Calculations on H2 adsorbed on a full inhibitor layer of octylphosphonic acid (bound by OctPO3H2 + OH* → PC8H18O3* + H2O; 0.7 per nm²) on SiOCH, modeled as methylated amorphous SiO2 with 2.8 Si-CH3 and 1.4 OH per nm² (1.45 nm² cell) with transition-state theory on ωB97M-V//r²SCAN+rVV10 (remark: r2SCAN+rVV10 missed its lab check on layers' densities and losses; one patch of a glass that a learned potential made; the slab may have a lower form) yield a Arrhenius activation energy of molecular desorption (250 °C) of 0.06 eV, a log10 of the rate constant of molecular desorption in s⁻¹ (150 °C) of 12.1, a log10 of the rate constant of molecular desorption in s⁻¹ (250 °C) of 12.3, a log10 of the rate constant of molecular desorption in s⁻¹ (350 °C) of 12.3 and a log10 of the rate constant of molecular desorption in s⁻¹ (450 °C) of 12.4.

Calculations on (1-ethyl-1,4-cyclohexadiene)(ethylbenzene)ruthenium adsorbed on β-Si3N4(0001) with mixed OH/NH termination (6.0 and 6.0 groups per nm², respectively) (1.50 nm² cell) with transition-state theory on optB88-vdW//r²SCAN+rVV10 (remark: not checked against measurements; the slab has a lower form) yield a Arrhenius activation energy of molecular desorption (250 °C) of 0.93 eV, a log10 of the rate constant of molecular desorption in s⁻¹ (150 °C) of 7.3, a log10 of the rate constant of molecular desorption in s⁻¹ (250 °C) of 9.4, a log10 of the rate constant of molecular desorption in s⁻¹ (350 °C) of 10.8 and a log10 of the rate constant of molecular desorption in s⁻¹ (450 °C) of 11.8.

Calculations on (cyclopentadienyl)tris(dimethylamido)hafnium adsorbed on a full inhibitor layer of acetylacetone (enol) (bound by Hacac → C5H7O2* + ½ H2; 2.5 per nm²), less one molecule per cell, on bare Ru(0001) (1.57 nm² cell) with transition-state theory on rev-vdW-DF2//r²SCAN+rVV10 (remark: not checked against measurements; with estimated vibrations) yield a Arrhenius activation energy of molecular desorption (250 °C) of 0.82 eV, a log10 of the rate constant of molecular desorption in s⁻¹ (150 °C) of 9.3, a log10 of the rate constant of molecular desorption in s⁻¹ (250 °C) of 11.2 and a log10 of the rate constant of molecular desorption in s⁻¹ (350 °C) of 12.4.

Calculations on MoOCl4 adsorbed on a full inhibitor layer of bis(dimethylamino)dimethylsilane (bound by SiMe2(NMe2)2 + H* → SiC4H12N* + C2H7N; 1.8 per nm²), less one molecule per cell, on non-crystalline Al2O3 with 7.2 surface OH groups per square nanometer (1.11 nm² cell) with transition-state theory on HSE06-D3(BJ)//r²SCAN+rVV10 (remark: not checked against measurements; one patch of a glass that a learned potential made; the slab has a lower form; with estimated vibrations) yield a Arrhenius activation energy of molecular desorption (400 °C) of 1.29 eV, a log10 of the rate constant of molecular desorption in s⁻¹ (250 °C) of 5.2, a log10 of the rate constant of molecular desorption in s⁻¹ (400 °C) of 8.0 and a log10 of the rate constant of molecular desorption in s⁻¹ (550 °C) of 9.7.